DFT results

Calculations on triclinic C18H28CoF6O6 (space group P-1) with r2SCAN+rVV10 yield a VBM offset between the two spin channels of 0.38 eV and an absolute difference between majority- and minority-spin CBM energies of 0.17 eV.